Simulation summary

Calculations on Ta2WV3C6 in C2/m with r2SCAN+SOC yield a near-Fermi-level density of states (DOS, window half-width ≈ 0.4 eV) of 0.460 states/eV per atom.
Calculations on Hf5In3 in Cmmm with HSE06 yield a near-Fermi-level density of states (DOS, window half-width ≈ 0.4 eV) of 0.594 states/eV per atom.
Calculations on Pb at the Ga position in LaGa3 in P6_3/mmc (1 in 18) with r2SCAN+SOC yield a near-Fermi-level density of states (DOS, window half-width ≈ 0.4 eV) of 0.284 states/eV per atom.
With r²SCAN, we obtain for ScNi4Pt in Cmmm (remark: doubtful: a missing or small moment may come from starting with too little spin, or none) a near-Fermi-level density of states (DOS, window half-width ≈ 0.4 eV) of 1.050 states/eV per atom.
Calculations on Au at the Mg position in MgSn2 in P-62m (1 in 12) with SG4 yield a near-Fermi-level density of states (DOS, window half-width ≈ 0.4 eV) of 0.484 states/eV per atom.
Calculations on neutral antisite Ta on the Co sublattice in TaRuCoZn in F-43m (32-atom cell) with HISS yield a near-Fermi-level density of states (DOS, window half-width ≈ 0.4 eV) of 0.236 states/eV per atom.
Calculations on Al at the Sn position (site 5 of 5) in Zr4NbNi5Sn5 in R3m (1 in 15) with r2SCAN+SOC yield a near-Fermi-level density of states (DOS, window half-width ≈ 0.4 eV) of 0.248 states/eV per atom.
Calculations on Ir substituting for Co in Mn6CoPt in P4/mmm (1 in 4) with EV93 yield a near-Fermi-level density of states (DOS, window half-width ≈ 0.4 eV) of 1.326 states/eV per atom, a spin polarisation of the electronic states near the Fermi level of 10.39 %, a net spin magnetic moment per cell of 17.18 μB and a largest atomic spin magnetic moment of 2.114 μB.
Calculations on a neutral native In interstitial in La14InSn in P4/mmm (32-atom cell) with r2SCAN+SOC yield a near-Fermi-level density of states (DOS, window half-width ≈ 0.4 eV) of 1.269 states/eV per atom.
With HISS, we obtain for a neutral native Pt interstitial in Mg3Y3PtCuAl in P3 (27-atom cell) a near-Fermi-level density of states (DOS, window half-width ≈ 0.4 eV) of 0.520 states/eV per atom.
With WC, we obtain for a neutral Ti vacancy defect (site 1 of 3) in MgTi5Ni6 in C2/m (24-atom cell) a near-Fermi-level density of states (DOS, window half-width ≈ 0.4 eV) of 0.926 states/eV per atom.
With r²SCAN, we obtain for Na at the Fe position in linzhiite (iron disilicide) (25% Na) a near-Fermi-level density of states (DOS, window half-width ≈ 0.4 eV) of 0.214 states/eV per atom, a spin polarisation of the electronic states near the Fermi level of 63.90 %, a net spin magnetic moment per cell of 2.994 μB and a largest atomic spin magnetic moment of 1.320 μB.